Q: What does HSE06, as a correction to r2SCAN+rVV10 give for a (010)-oriented surface of ordered Cs0.5Rb0.5Se (space group Pmc21)?
A: The IP (HSE06) is 2.90 eV and the depth of the HSE06 conduction band minimum below the vacuum level is 0.70 eV.

Q: What does HSE06, as a correction to r2SCAN+U give for a (10-10)-oriented surface of Mn5Ba4Rb2TeO18 (space group P-3m1) (remark: the crystal distorts in a learned potential)?
A: The IP (HSE06) is 5.58 eV and the depth of the HSE06 conduction band minimum below the vacuum level is 1.55 eV.

Task: estimate the HSE06, with the vacuum from r2SCAN+rVV10 result for the (001) surface of VO(AsO4)·3H2O (space group P-4).
Answer: IP (HSE06) 8.88 eV and HSE06 electron affinity of the most stable surface 5.01 eV

Q: What does HSE06, as a correction to r2SCAN give for the (100) surface of Na2Si2O5 (space group Pbcm)?
A: The IP (HSE06) is 6.72 eV and the depth of the HSE06 conduction band minimum below the vacuum level is 0.50 eV.